DFT results

compound & functional & remark & result \\
\hline
In0.1875Ga0.8125As0.625Sb0.375/Al0.5Ga0.5As0.375Sb0.625 on InP(001) & HSE06 + SOC & - & conduction band lineup (Al$_{0.5}$Ga$_{0.5}$As$_{0.375}$Sb$_{0.625}$ measured from In$_{0.1875}$Ga$_{0.8125}$As$_{0.625}$Sb$_{0.375}$) 0.727 eV; valence band lineup (In$_{0.1875}$Ga$_{0.8125}$As$_{0.625}$Sb$_{0.375}$ measured from Al$_{0.5}$Ga$_{0.5}$As$_{0.375}$Sb$_{0.625}$) 0.0643 eV; theoretical band gap of In$_{0.1875}$Ga$_{0.8125}$As$_{0.625}$Sb$_{0.375}$ 0.552 eV; theoretical band gap of Al$_{0.5}$Ga$_{0.5}$As$_{0.375}$Sb$_{0.625}$ 1.34 eV \\
Hg0.6875Cd0.3125Te/Hg0.375Cd0.375Mg0.25Te on CdTe(001) & HSE06 + SOC & - & conduction band lineup (Hg$_{0.375}$Cd$_{0.375}$Mg$_{0.25}$Te measured from Hg$_{0.6875}$Cd$_{0.3125}$Te) 0.560 eV; valence band lineup (Hg$_{0.6875}$Cd$_{0.3125}$Te measured from Hg$_{0.375}$Cd$_{0.375}$Mg$_{0.25}$Te) 0.284 eV; theoretical band gap of Hg$_{0.6875}$Cd$_{0.3125}$Te 0.105 eV; theoretical band gap of Hg$_{0.375}$Cd$_{0.375}$Mg$_{0.25}$Te 0.948 eV \\
In0.5Ga0.5As0.0625Sb0.9375/In0.25Al0.0625Ga0.6875Sb on In0.125Al0.875Sb(001) & HSE06 + SOC & - & conduction band lineup (In$_{0.25}$Al$_{0.0625}$Ga$_{0.6875}$Sb measured from In$_{0.5}$Ga$_{0.5}$As$_{0.0625}$Sb$_{0.9375}$) 0.124 eV; valence band lineup (In$_{0.5}$Ga$_{0.5}$As$_{0.0625}$Sb$_{0.9375}$ measured from In$_{0.25}$Al$_{0.0625}$Ga$_{0.6875}$Sb) 0.0626 eV; theoretical band gap of In$_{0.5}$Ga$_{0.5}$As$_{0.0625}$Sb$_{0.9375}$ 0.239 eV; theoretical band gap of In$_{0.25}$Al$_{0.0625}$Ga$_{0.6875}$Sb 0.426 eV \\
Si0.90625Ge0.09375/Si0.71875Ge0.28125 on Si0.75Ge0.25(001) & HSE06 + SOC & - & conduction band lineup (Si$_{0.71875}$Ge$_{0.28125}$ measured from Si$_{0.90625}$Ge$_{0.09375}$) 0.157 eV; valence band lineup (Si$_{0.90625}$Ge$_{0.09375}$ measured from Si$_{0.71875}$Ge$_{0.28125}$) -0.127 eV; theoretical band gap of Si$_{0.90625}$Ge$_{0.09375}$ 0.986 eV; theoretical band gap of Si$_{0.71875}$Ge$_{0.28125}$ 1.02 eV \\
In$_{0.3125}$Ga$_{0.6875}$As$_{0.75}$Sb$_{0.25}$–In$_{0.125}$Al$_{0.75}$Ga$_{0.125}$As$_{0.625}$Sb$_{0.375}$ heterointerface (substrate: In$_{0.25}$Al$_{0.75}$As$_{0.75}$Sb$_{0.25}$(001)) & HSE06 + SOC & - & conduction band lineup (In$_{0.125}$Al$_{0.75}$Ga$_{0.125}$As$_{0.625}$Sb$_{0.375}$ measured from In$_{0.3125}$Ga$_{0.6875}$As$_{0.75}$Sb$_{0.25}$) 0.776 eV; valence band lineup (In$_{0.3125}$Ga$_{0.6875}$As$_{0.75}$Sb$_{0.25}$ measured from In$_{0.125}$Al$_{0.75}$Ga$_{0.125}$As$_{0.625}$Sb$_{0.375}$) 0.259 eV; theoretical band gap of In$_{0.125}$Al$_{0.75}$Ga$_{0.125}$As$_{0.625}$Sb$_{0.375}$ 1.53 eV \\
GaAs$_{0.4375}$P$_{0.4375}$Sb$_{0.125}$–In$_x$Ga$_{1-x}$P (x = 0.875) heterointerface (substrate: GaAs(001)) & HSE06 + SOC & - & conduction band lineup (In$_{0.875}$Ga$_{0.125}$P measured from GaAs$_{0.4375}$P$_{0.4375}$Sb$_{0.125}$) -0.343 eV; valence band lineup (GaAs$_{0.4375}$P$_{0.4375}$Sb$_{0.125}$ measured from In$_{0.875}$Ga$_{0.125}$P) 0.344 eV; theoretical band gap of GaAs$_{0.4375}$P$_{0.4375}$Sb$_{0.125}$ 1.49 eV; theoretical band gap of In$_{0.875}$Ga$_{0.125}$P 1.49 eV \\
Al$_{0.125}$Ga$_{0.875}$As$_{0.5625}$Sb$_{0.4375}$–In$_{0.4375}$Al$_{0.1875}$Ga$_{0.375}$As heterointerface (substrate: InP(001)) & HSE06 + SOC & - & conduction band lineup (In$_{0.4375}$Al$_{0.1875}$Ga$_{0.375}$As measured from Al$_{0.125}$Ga$_{0.875}$As$_{0.5625}$Sb$_{0.4375}$) -0.320 eV; valence band lineup (Al$_{0.125}$Ga$_{0.875}$As$_{0.5625}$Sb$_{0.4375}$ measured from In$_{0.4375}$Al$_{0.1875}$Ga$_{0.375}$As) 0.395 eV; theoretical band gap of Al$_{0.125}$Ga$_{0.875}$As$_{0.5625}$Sb$_{0.4375}$ 0.843 eV; theoretical band gap of In$_{0.4375}$Al$_{0.1875}$Ga$_{0.375}$As 0.918 eV \\
In0.25Ga0.75As0.25Sb0.75/In0.125Al0.875As on InP(001) & HSE06 + SOC & - & conduction band lineup (In$_{0.125}$Al$_{0.875}$As measured from In$_{0.25}$Ga$_{0.75}$As$_{0.25}$Sb$_{0.75}$) 0.196 eV; valence band lineup (In$_{0.25}$Ga$_{0.75}$As$_{0.25}$Sb$_{0.75}$ measured from In$_{0.125}$Al$_{0.875}$As) 1.08 eV; theoretical band gap of In$_{0.25}$Ga$_{0.75}$As$_{0.25}$Sb$_{0.75}$ 0.403 eV; theoretical band gap of In$_{0.125}$Al$_{0.875}$As 1.68 eV \\
In0.25Ga0.75As0.25Sb0.75/Al0.875Ga0.125Sb on InAs(001) & HSE06 + SOC & - & conduction band lineup (Al$_{0.875}$Ga$_{0.125}$Sb measured from In$_{0.25}$Ga$_{0.75}$As$_{0.25}$Sb$_{0.75}$) 0.725 eV; valence band lineup (In$_{0.25}$Ga$_{0.75}$As$_{0.25}$Sb$_{0.75}$ measured from Al$_{0.875}$Ga$_{0.125}$Sb) 0.286 eV; theoretical band gap of In$_{0.25}$Ga$_{0.75}$As$_{0.25}$Sb$_{0.75}$ 0.347 eV; theoretical band gap of Al$_{0.875}$Ga$_{0.125}$Sb 1.36 eV \\
In$_{0.3125}$Al$_{0.6875}$As$_{0.5}$Sb$_{0.5}$–InP heterointerface (substrate: InP(001)) & HSE06 + SOC & - & conduction band lineup (InP measured from In$_{0.3125}$Al$_{0.6875}$As$_{0.5}$Sb$_{0.5}$) -0.719 eV; valence band lineup (In$_{0.3125}$Al$_{0.6875}$As$_{0.5}$Sb$_{0.5}$ measured from InP) 0.710 eV; theoretical band gap of In$_{0.3125}$Al$_{0.6875}$As$_{0.5}$Sb$_{0.5}$ 1.39 eV; theoretical band gap of InP 1.38 eV \\
GaAs$_{1-x}$P$_x$ (x = 0.1875)–In$_x$Al$_{1-x}$P (x = 0.1875) heterointerface (substrate: GaAs(001)) & HSE06 + SOC & - & conduction band lineup (In$_{0.1875}$Al$_{0.8125}$P measured from GaAs$_{0.8125}$P$_{0.1875}$) -0.233 eV; valence band lineup (GaAs$_{0.8125}$P$_{0.1875}$ measured from In$_{0.1875}$Al$_{0.8125}$P) 0.812 eV; theoretical band gap of GaAs$_{0.8125}$P$_{0.1875}$ 1.46 eV; theoretical band gap of In$_{0.1875}$Al$_{0.8125}$P 2.04 eV \\
In$_{0.5}$Al$_{0.0625}$Ga$_{0.4375}$As–InP heterointerface (substrate: InP(001)) & HSE06 + SOC & - & conduction band lineup (InP measured from In$_{0.5}$Al$_{0.0625}$Ga$_{0.4375}$As) 0.234 eV; valence band lineup (In$_{0.5}$Al$_{0.0625}$Ga$_{0.4375}$As measured from InP) 0.408 eV; theoretical band gap of In$_{0.5}$Al$_{0.0625}$Ga$_{0.4375}$As 0.742 eV; theoretical band gap of InP 1.38 eV \\
ZnS$_{1-x}$Te$_x$ (x = 0.6875)–Zn$_x$Mg$_{1-x}$Se (x = 0.9375) heterointerface (substrate: GaAs(110)) & HSE06 + SOC & - & conduction band lineup (Zn$_{0.9375}$Mg$_{0.0625}$Se measured from ZnS$_{0.3125}$Te$_{0.6875}$) -0.433 eV; valence band lineup (ZnS$_{0.3125}$Te$_{0.6875}$ measured from Zn$_{0.9375}$Mg$_{0.0625}$Se) 0.934 eV; theoretical band gap of ZnS$_{0.3125}$Te$_{0.6875}$ 1.87 eV; theoretical band gap of Zn$_{0.9375}$Mg$_{0.0625}$Se 2.37 eV \\
SrZr$_x$Ti$_{1-x}$O$_3$ (x = 0.25)–La$_x$Y$_{1-x}$ScO$_3$ (x = 0.5) heterointerface (substrate: SrZr$_{0.25}$Ti$_{0.75}$O$_3$(001)) & a dielectric-dependent hybrid + SOC & this method failed a lab check: barrier for electrons & conduction band lineup (La$_{0.5}$Y$_{0.5}$ScO$_3$ measured from SrZr$_{0.25}$Ti$_{0.75}$O$_3$) 2.61 eV \\
In$_{0.4375}$Al$_{0.5}$Ga$_{0.0625}$As$_{0.75}$Sb$_{0.25}$–In$_{0.4375}$Al$_{0.5}$Ga$_{0.0625}$As$_{0.25}$Sb$_{0.75}$ heterointerface (substrate: GaSb(001)) & HSE06 + SOC & - & conduction band lineup (In$_{0.4375}$Al$_{0.5}$Ga$_{0.0625}$As$_{0.25}$Sb$_{0.75}$ measured from In$_{0.4375}$Al$_{0.5}$Ga$_{0.0625}$As$_{0.75}$Sb$_{0.25}$) 0.377 eV; valence band lineup (In$_{0.4375}$Al$_{0.5}$Ga$_{0.0625}$As$_{0.75}$Sb$_{0.25}$ measured from In$_{0.4375}$Al$_{0.5}$Ga$_{0.0625}$As$_{0.25}$Sb$_{0.75}$) -0.289 eV; theoretical band gap of In$_{0.4375}$Al$_{0.5}$Ga$_{0.0625}$As$_{0.75}$Sb$_{0.25}$ 0.897 eV; theoretical band gap of In$_{0.4375}$Al$_{0.5}$Ga$_{0.0625}$As$_{0.25}$Sb$_{0.75}$ 0.985 eV \\
In$_x$Ga$_{1-x}$As (x = 0.6875)–In$_{0.1875}$Al$_{0.8125}$As$_{0.75}$Sb$_{0.25}$ heterointerface (substrate: In$_{0.75}$Al$_{0.25}$As(001)) & HSE06 + SOC & - & conduction band lineup (In$_{0.1875}$Al$_{0.8125}$As$_{0.75}$Sb$_{0.25}$ measured from In$_{0.6875}$Ga$_{0.3125}$As) 1.04 eV; valence band lineup (In$_{0.6875}$Ga$_{0.3125}$As measured from In$_{0.1875}$Al$_{0.8125}$As$_{0.75}$Sb$_{0.25}$) 0.0732 eV; theoretical band gap of In$_{0.6875}$Ga$_{0.3125}$As 0.405 eV; theoretical band gap of In$_{0.1875}$Al$_{0.8125}$As$_{0.75}$Sb$_{0.25}$ 1.52 eV \\
Sr$_x$Pb$_{1-x}$TiO$_3$ (x = 0.5)–Sr$_{0.5}$Pb$_{0.5}$Sn$_{0.5}$Ti$_{0.5}$O$_3$ heterointerface (substrate: Sr$_{0.5}$Pb$_{0.5}$Sn$_{0.5}$Ti$_{0.5}$O$_3$(001)) & a dielectric-dependent hybrid + SOC & this method failed a lab check: barrier for electrons & conduction band lineup (Sr$_{0.5}$Pb$_{0.5}$Sn$_{0.5}$Ti$_{0.5}$O$_3$ measured from Sr$_{0.5}$Pb$_{0.5}$TiO$_3$) 0.935 eV \\
Si0.90625Ge0.09375/Si on Si(001) & HSE06 + SOC & - & conduction band lineup (Si measured from Si$_{0.90625}$Ge$_{0.09375}$) -0.0244 eV; valence band lineup (Si$_{0.90625}$Ge$_{0.09375}$ measured from Si) 0.101 eV; theoretical band gap of Si$_{0.90625}$Ge$_{0.09375}$ 1.05 eV; theoretical band gap of Si 1.12 eV \\
MgS$_{1-x}$Se$_x$ (x = 0.9375)–Cd$_x$Mg$_{1-x}$S (x = 0.8125) heterointerface (substrate: InP(001)) & HSE06 + SOC & - & conduction band lineup (Cd$_{0.8125}$Mg$_{0.1875}$S measured from MgS$_{0.0625}$Se$_{0.9375}$) -1.00 eV; valence band lineup (MgS$_{0.0625}$Se$_{0.9375}$ measured from Cd$_{0.8125}$Mg$_{0.1875}$S) -0.110 eV; theoretical band gap of MgS$_{0.0625}$Se$_{0.9375}$ 3.54 eV; theoretical band gap of Cd$_{0.8125}$Mg$_{0.1875}$S 2.43 eV \\
Ge/In0.1875Ga0.8125As0.6875Sb0.3125 on GaAs0.8125Sb0.1875(110) & HSE06 + SOC & this method failed a lab check: barrier for electrons & conduction band lineup (In$_{0.1875}$Ga$_{0.8125}$As$_{0.6875}$Sb$_{0.3125}$ measured from Ge) 0.118 eV \\
In$_{0.5}$Ga$_{0.5}$As$_{0.9375}$Sb$_{0.0625}$–Al$_{0.625}$Ga$_{0.375}$As$_{0.375}$Sb$_{0.625}$ heterointerface (substrate: InP(001)) & HSE06 + SOC & - & conduction band lineup (Al$_{0.625}$Ga$_{0.375}$As$_{0.375}$Sb$_{0.625}$ measured from In$_{0.5}$Ga$_{0.5}$As$_{0.9375}$Sb$_{0.0625}$) 0.988 eV; valence band lineup (In$_{0.5}$Ga$_{0.5}$As$_{0.9375}$Sb$_{0.0625}$ measured from Al$_{0.625}$Ga$_{0.375}$As$_{0.375}$Sb$_{0.625}$) -0.166 eV; theoretical band gap of In$_{0.5}$Ga$_{0.5}$As$_{0.9375}$Sb$_{0.0625}$ 0.562 eV; theoretical band gap of Al$_{0.625}$Ga$_{0.375}$As$_{0.375}$Sb$_{0.625}$ 1.38 eV \\
In$_{0.5625}$Al$_{0.125}$Ga$_{0.3125}$As–In$_{0.5}$Al$_{0.375}$Ga$_{0.125}$As heterointerface (substrate: InP(001)) & HSE06 + SOC & - & conduction band lineup (In$_{0.5}$Al$_{0.375}$Ga$_{0.125}$As measured from In$_{0.5625}$Al$_{0.125}$Ga$_{0.3125}$As) 0.284 eV; valence band lineup (In$_{0.5625}$Al$_{0.125}$Ga$_{0.3125}$As measured from In$_{0.5}$Al$_{0.375}$Ga$_{0.125}$As) 0.139 eV; theoretical band gap of In$_{0.5625}$Al$_{0.125}$Ga$_{0.3125}$As 0.771 eV; theoretical band gap of In$_{0.5}$Al$_{0.375}$Ga$_{0.125}$As 1.19 eV \\
AlAs–In$_{0.125}$Ga$_{0.875}$As$_{0.3125}$Sb$_{0.6875}$ heterointerface (substrate: In$_{0.375}$Al$_{0.625}$As(001)) & HSE06 + SOC & - & conduction band lineup (In$_{0.125}$Ga$_{0.875}$As$_{0.3125}$Sb$_{0.6875}$ measured from AlAs) -0.0251 eV; valence band lineup (AlAs measured from In$_{0.125}$Ga$_{0.875}$As$_{0.3125}$Sb$_{0.6875}$) -1.23 eV; theoretical band gap of AlAs 1.74 eV; theoretical band gap of In$_{0.125}$Ga$_{0.875}$As$_{0.3125}$Sb$_{0.6875}$ 0.486 eV \\
In0.625Ga0.375As/GaAs0.0625Sb0.9375 on InP(110) & HSE06 + SOC & - & conduction band lineup (GaAs$_{0.0625}$Sb$_{0.9375}$ measured from In$_{0.625}$Ga$_{0.375}$As) 0.678 eV; valence band lineup (In$_{0.625}$Ga$_{0.375}$As measured from GaAs$_{0.0625}$Sb$_{0.9375}$) -0.803 eV; theoretical band gap of In$_{0.625}$Ga$_{0.375}$As 0.553 eV; theoretical band gap of GaAs$_{0.0625}$Sb$_{0.9375}$ 0.428 eV \\